We ran PBE+D3(BJ) on GaInS₂ [P6̄m2, No. 187] (+1% biaxial strain parallel to (0001)) and found that its strain perpendicular to the (0001) plane is -0.615 %. We ran CHGNet 0.3.0 (machine-learned potential) on SnFe₃ [Pm3̄m, No. 221] (in the Fe₃Ga lattice) and found that its longitudinal wave velocity of the polycrystalline aggregate is 4.941 km/s, its transverse wave speed c_T in a polycrystalline solid is 2.233 km/s and its Debye characteristic temperature from elastic data is 327.5 K. We ran DFT-PBEsol on InSc₆N₇ [R3̄m, No. 166] (at 6 GPa) and found that its relative volume change is -2.674 %. When Mg₂GeZnO₄ [P4/mmm, No. 123] is calculated with DFT-PBEsol, the ΔH_f is -1.85 eV/atom. We ran DFT-PBE on Ga₂Al₂As₃Bi [Pm, No. 6] (+3% biaxial strain in (001), no Poisson relaxation) and found that its average nearest-neighbor distance is 2.562 Å, its shortest Ga–neighbor distance in the first coordination shell is 2.547 Å and its first-shell Ga bond distance (max.) is 2.745 Å. We ran DFT-PBEsol on CuInO [Cmme, No. 67] and found that its lattice parameter a is 5.946 Å, its unit-cell edge length b is 8.509 Å, its unit-cell parameter c is 4.038 Å, its theoretical density is 6.320 g/cm^3, its average nearest-neighbor distance is 1.992 Å and its shortest O–neighbor distance in the first coordination shell is 1.819 Å. We ran DFT-r2SCAN on ZnGe3O7 [C2] (remark: doubtful) and found that its orientationally averaged effective hole mass (harmonic average) is 1.748 m_0. We ran DFT-PBEsol on Pt₃Ge₂ [Cmcm, No. 63] (uniaxial strain ε = +1.2% along [010]) and found that its density of electronic states g(E) within roughly 0.2 eV on either side of the Fermi level is 0.399 states/eV per atom, its total energy per atom referenced to zero strain is 0.917 meV atom⁻¹ and its uniaxial stress (tension positive) is 1.659 GPa. When NbTaP₂ [Imm2, No. 44] (+2.4% biaxial strain parallel to (010)) is calculated with DFT-r2SCAN, the wavenumber of the lowest-lying optical phonon at the Brillouin zone centre (negative if imaginary) is 152.3 cm⁻¹. We ran DFT-PBE on Ca₂SbVO₆ [I4/m, No. 87] and found that its lattice parameter a is 5.510 Å, its unit-cell parameter c is 7.957 Å, its theoretical density is 4.796 g/cm^3 and its average nearest-neighbor distance is 2.084 Å. When fcc NiH is calculated with AM05 (remark: doubtful), the density of electronic states g(E) within roughly 0.2 eV on either side of the Fermi level is 0.397 states/eV per atom. When In₃SbPAs [P3m1, No. 156] is calculated with PET-OMAD-S+D3(BJ) (machine-learned potential) (remark: without LO-TO splitting), the maximum zone-center phonon frequency (no LO-TO splitting) is 313 cm⁻¹.